Simulation summary

compound & symmetry & system & functional & result \\
\hline
scandium indium gallium nitride (ScInGaN$_3$) & P3m1 & Hg atom occupying a Ga lattice site, 1 out of 4 & DFT (PBE) & lattice parameter a 3.464 Å; lattice parameter c 8.426 Å; ⟨d⟩ from the doped site to its 4 NNs 2.296 Å; change in average atomic volume 2.999 % \\
magnesium gallium aluminum oxide (Mg$_2$GaAl$_3$O$_8$) & C2/m & Zn atom occupying a Mg lattice site, 1 out of 4 & DFT (PBE) & lattice parameter a 10.03 Å; lattice parameter b 5.757 Å; lattice parameter c 5.857 Å; ⟨d⟩ from the doped site to its 6 NNs 2.090 Å; change in average atomic volume 0.588 % \\
ordered Ge$_{0.375}$Si$_{0.625}$ & Cm & Al atom occupying a Ge lattice site (site 3 of 3), x_Al = 16.7% & DFT (PBE) & lattice parameter a 13.13 Å; lattice parameter b 3.938 Å; lattice parameter c 6.858 Å; ⟨d⟩ from the doped site to its 4 NNs 2.458 Å; change in average atomic volume 0.771 % \\
NiGe & - & (100) film, about 8 Å thick & DFT-LDA & lattice parameter a 3.428 Å; lattice parameter b 5.677 Å; average nearest-neighbour interatomic distance 2.322 Å; height difference Δz between the highest and lowest atoms 7.062 Å \\
PbSi5C6 & Cm & Ge substituting for Si (site 3 of 5), 1 in 10 & DFT (PBEsol) & lattice parameter a 16.65 Å; lattice parameter b 3.191 Å; lattice parameter c 5.544 Å; ⟨d⟩ from the doped site to its 4 NNs 2.005 Å; change in average atomic volume 1.044 % \\
hafnium carbide (Hf$_8$C$_5$) & R$\bar{3}$m & Zr atom occupying a Hf lattice site (3-fold site), x_Zr = 3.12% & r2SCAN meta-GGA & lattice parameter a 6.547 Å; lattice parameter c 15.96 Å; ⟨d⟩ from the doped site to its 3 NNs 2.293 Å; change in average atomic volume 0.183 % \\
CuAu-ordered GaP$_{0.5}$As$_{0.5}$ & - & Si atom occupying a P lattice site, 1 out of 8 & DFT (PBEsol) & lattice parameter a 3.930 Å; lattice parameter c 5.557 Å; ⟨d⟩ from the doped site to its 4 NNs 2.379 Å; change in average atomic volume 0.549 % \\
strontium calcium titanium oxide (SrCaTi$_2$O$_6$) & I$\bar{4}$2m & Sb atom occupying a Ti lattice site, 1 out of 8 & DFT (PBEsol) & lattice parameter a 5.437 Å; lattice parameter c 7.854 Å; ⟨d⟩ from the doped site to its 6 NNs 1.971 Å; change in average atomic volume 1.421 % \\
GaAlO3 & Cm & P substituting for O (next to 1 Al and 2 Ga), 16.7% P & DFT (PBEsol) & lattice parameter a 14.72 Å; lattice parameter b 2.898 Å; lattice parameter c 5.484 Å; ⟨d⟩ from the doped site to its 3 NNs 2.465 Å; change in average atomic volume 16.97 % \\
ordered Sc$_{0.5}$In$_{0.5}$N & Pmn2$_1$ & C atom occupying a N lattice site (next to 1 In and 3 Sc), 1 out of 16 & r2SCAN meta-GGA & lattice parameter a 3.518 Å; lattice parameter b 6.964 Å; lattice parameter c 4.935 Å; ⟨d⟩ from the doped site to its 4 NNs 2.202 Å; change in average atomic volume 0.852 % \\
AlN & - & Ge substituting for Al in a sheet, 1 in 16 & DFT-LDA & lattice parameter a 3.102 Å; height difference Δz between the highest and lowest atoms 0.000 Å; ⟨d⟩ from the doped site to its 3 NNs 1.787 Å; per-atom area change ΔA/A$_0$ 0.280 % \\
MgSiO$_3$ (magnesium metasilicate) & C2/m & - & DFT (PBEsol) & lattice parameter a 10.69 Å; lattice parameter b 2.801 Å; lattice parameter c 6.327 Å; lattice parameter β (conventional cell) 104.7 ° \\